DFT results

clean TiN (100) facet, reaction MoCl5 → MoCl4* + Cl* at a full inhibitor layer of isopropanol (bound by iPrOH → C3H7O* + ½ H2; 5.0 per nm²), 1.78 nm² supercell
functional: rev-vdW-DF2//r2SCAN+rVV10
remark: not checked against measurements; from a constrained structure, not a true saddle; the adsorbed precursor is ionized, so this holds only at about one per cell
ETS − EIS, with the adsorbed state as initial state (IS): 0.50 eV